Computed values

SnHfS3 (Pnma); HSE06; computed minimum direct energy gap 1.486 eV